DFT results

* reaction NH3* + I* → NH2* + HI* on Mo/Si-terminated tetragonal MoSi2(110): optB88-vdW//rev-vdW-DF2 (remark: the same calculation in rev-vdW-DF2 missed its lab check) activation energy relative to the separately adsorbed reactants 1.74 eV